DFT results

1. NiSe2 (space group Pbca, #61), in the PdSe2 lattice: DFT (PBEsol) mean distance to the nearest neighbour 2.519 Å, mean distance from the Ni site to its 6 nearest neighbours 2.566 Å